GeSSe [P3m1] was studied in PBE+D3(BJ), where its density ρ equals 4.915 g/cm^3, its avg. NN distance rNN equals 2.479 angstrom, its lattice parameter a equals 3.504 angstrom, its cell parameter along the c axis equals 11.67 angstrom and its avg. NN distance at the Ge site (6 neighbors) equals 2.494 angstrom. In the lab, GeSSe (α) shows a density of 4 g/cm³. Within DFT (r2SCAN), CuZn4O5 [I-4m2] is found to have a density ρ of 5.715 g/cm^3, an avg. NN distance rNN of 1.968 angstrom, a lattice parameter a of 3.200 angstrom, a cell parameter along the c axis of 22.99 angstrom and an avg. NN distance at the Cu site (4 neighbors) of 1.968 angstrom.